formula & space group & case & method & remark & result \\
\hline
Ca$_3$LaNi$_2$Co$_2$N$_4$ & P$\bar{4}$, tetragonal & (112) surface & r2SCAN & - & surface energy 1.3 J/m2 \\
MnTi2O4 & P41 & - & r2SCAN+U & - & volume 12 Å³/atom \\
GeNbO$_4$ & C2/m, monoclinic & - & r2SCAN+rVV10 & - & magnetic moment 0.0 μB/atom \\
Na2HgGe & Cmcm & start: HSE06 & G0W0@HSE06 with spin-orbit coupling & - & margin of the class by G0W0 0.27 eV; inversion energy by G0W0 (negative if inverted) -0.54 eV; lasting inversion energy by G0W0 -0.27 eV \\
Sr$_4$Sb$_2$O$_9$ & P2$_1$/c, monoclinic & - & r2SCAN & - & theoretical band gap 2.2 eV \\
Zn2Al2PN5 & Pc & - & r2SCAN+rVV10 & - & energy above competing phases -26 meV/atom \\
discandium trisulfide & R$\bar{3}$c, rhombohedral & - & r2SCAN+rVV10 & - & volume 21 Å³/atom \\
Y$_2$Fe$_3$CoSi$_4$ & P4/nmm, tetragonal & (001) surface & r2SCAN & - & surface energy 1.9 J/m2 \\
ScTi$_2$N & Cmmm, orthorhombic & - & r2SCAN & - & logarithmic mean energy of the phonons that couple in r2SCAN 27.4 meV; London penetration depth without defects in r2SCAN 63 nm; coherence length without defects in r2SCAN 567 nm; product of λ and the phonons' mean square energy in r2SCAN 450 meV² \\
Ca3YTiNb3O12 & Pc & double counting: following, bands: pbesol, kelvin: 600 & PBEsol+DMFT at 600 K, paramagnetic & with its metals' d counts shifted unequally & mass enhancement by DMFT 1.65; electronic heat capacity coefficient γ by DMFT, per formula unit 39.9 mJ/(mol K²) \\
Ga$_3$S$_7$ & R$\bar{3}$m, rhombohedral & - & r2SCAN+rVV10 & - & density 3.85 g/cm³; energy above competing phases 286 meV/atom; cohesive energy 3.39 eV/atom; states at Fermi level 0.24 per eV per atom \\
Tl2SnS2 & P-3m1 & (0001) surface & PBEsol & - & ionization potential 3.6 eV \\
BeMn$_3$O$_4$ & I$\bar{4}$2m, tetragonal & - & r2SCAN+U & - & bulk modulus 140 GPa \\